Q: What does r2SCAN on HSE06 geometries give for N on O's site in beta-Ga2O3 (C2/m) (charge 0, spin 1/2, on the O site with 3 Ga at a mean 1.87 Å, about Cs symmetry, nucleus: Ga with 3 O at 1.84 to 1.87 Å and 1 N at 1.88 Å, 1.88 Å from the atom with the most spin, mean of 2 alike)?
A: The CQ(⁶⁹Ga) is 15.7 MHz and the Voronoi atomic spin population ρ is -0.003 electrons.

Q: What does HSE06 give for a N self-interstitial complexed with a N self-interstitial (N(i)–N(i)) in GaN (charge +1, spin 1/2, about C1 symmetry, nucleus: Ga with 4 N at 1.91 to 1.96 Å, 2.45 Å from the atom with the most spin)?
A: The CQ(⁶⁹Ga) is 20.8 MHz, the nuclear quadrupole coupling asymmetry η is 0.69, the Voronoi atomic spin population ρ is 0.008 electrons, the l = 0 projected spin population in the atom's PAW sphere is 0.002 electrons, the atomic p spin population ρp (PAW sphere) is 0.001 electrons and the d contribution to the site's PAW-sphere spin magnetisation is 0.006 electrons.

Task: estimate the r2SCAN on HSE06 geometries result for Sn on the In site complexed with a Zn-on-Ga antisite defect (Sn(In)–Zn(Ga)) in ZnGaInO4 (P2/m, No. 10) (Ga and Zn ordered in rows, charge +1, spin 1/2, on the In site with 6 O at a mean 2.19 Å, about Cs symmetry, nucleus: Ga with 5 O at 1.89 to 2.00 Å, 1.94 Å from the atom with the most spin).
Answer: CQ(⁶⁹Ga) 19.1 MHz and Voronoi atomic spin population ρ -0.009 electrons